formula & case & theory & remark & result \\
\hline
germanium vacancy close to the interface between SiO2 and Si0.5Ge0.5(001) strained to the Si lattice constant & 9.0 Å from interface 2 on the Si0.5Ge0.5 side, at a site with 2 Ge and 2 Si nearest neighbours & TASK & one site in one model; a nearby site is lower; a lower state of another sort isn't counted; not converged with the cell's size; the same calculation in HSE06 missed its lab check & Fermi level position above the Si0.5Ge0.5 VBM where the stable charge state changes between 0 and -1 0.09 eV; Fermi level position above the Si0.5Ge0.5 VBM where the stable charge state changes between -1 and -2 0.20 eV \\
vacancy on the Ge site near the interface of HfO2/SiO2 on Si0.5Ge0.5(001) pseudomorphic to Si & IF 1, upper (001) Si0.5Ge0.5 face against SiO2, depth 1.7 Å in Si0.5Ge0.5, NN: 4 Si & DFT-r2SCAN & one site in one model; includes a wider rearrangement of the stack; the same calculation in HSE06 missed its lab check & Fermi level position above the Si0.5Ge0.5 VBM where the stable charge state changes between 0 and -1 0.00 eV \\